We ran r2SCAN+rVV10 on a MoTe2(001) (P21/m)/MoS2(0001) (R3m) stack (remark: this method failed a lab check: work of separation) and found that its W_sep is 0.290 J/m2.
We ran r2SCAN+rVV10 on a KO(110) (Cmce)/RuSi(110) (P213) stack and found that its W_sep is 1.29 J/m2, its minimum atom–atom distance between film and substrate is 1.77 angstrom and its interfacial dipole is -3.38 eV.
When amorphous ZrO2 covered by Co3Hf is calculated with DFT (r2SCAN) (remark: a learned potential made the glass), the separated-electrode WF is 3.92 eV and the work per unit area to separate the interface without relaxation is 3.07 J/m2.
We ran r2SCAN+rVV10 on an Au(110) (Fm-3m)/Ag2O(110) (Pn-3m) stack, coincidence cell 2 (remark: this method failed a lab check: work of separation) and found that its W_sep is 1.69 J/m2.
We ran r2SCAN+rVV10 on a Nb3Si2(100) (P4/mbm)/Mo3Ge(100) (Pm-3n) stack and found that its W_sep is 4.42 J/m2, its minimum atom–atom distance between film and substrate is 2.47 angstrom and its Φ(film) − Φ(substrate) is -0.618 eV.
When AuIn3O6 in P-1 is calculated with DFT (r2SCAN), the net spin moment is 0.00 μB/atom.
When an YSi(010) (Cmcm)/Ti(0001) (P63/mmc) stack, coincidence cell 2 is calculated with r2SCAN+rVV10, the W_sep is 2.51 J/m2, the minimum atom–atom distance between film and substrate is 2.77 angstrom and the Φ(film) − Φ(substrate) is -2.23 eV.
When a PrAlO3(11-20) (R-3c)/Si(110) (Fd-3m) heterostructure, coincidence cell 2 is calculated with r2SCAN+rVV10 with HSE06 band edges (remark: 4f levels left out), the band offset VBM(film) − VBM(substrate) is -4.56 eV and the band offset CBM(film) − CBM(substrate) is -0.228 eV.
We ran DFT (r2SCAN) on Zr3GeN in Cmcm and found that its crystal density is 7.09 g/cc, its decomposition energy (negative if stable) is -38 meV/atom, its atomisation energy per atom is 6.45 eV atom⁻¹ and its electronic density of states at the Fermi level N(EF) is 0.44 per eV per atom.
We ran r2SCAN+rVV10 with HSE06 band edges on P63/mmc BN(0001) on Cmc21 Si2N2O(010) and found that its band offset VBM(film) − VBM(substrate) is 0.803 eV and its band offset CBM(film) − CBM(substrate) is -0.331 eV.
We ran r2SCAN+rVV10 on a SrZnF4(112) (I41/a)/YF3(101) (Pnma) stack and found that its W_sep is 1.01 J/m2, its minimum atom–atom distance between film and substrate is 1.94 angstrom and its interfacial dipole is -0.179 eV.
We ran r2SCAN+rVV10 with HSE06 band edges on an In6S7(101) (P21/m)/Si(110) (Fd-3m) heterostructure and found that its band offset VBM(film) − VBM(substrate) is 0.147 eV and its band offset CBM(film) − CBM(substrate) is -0.264 eV.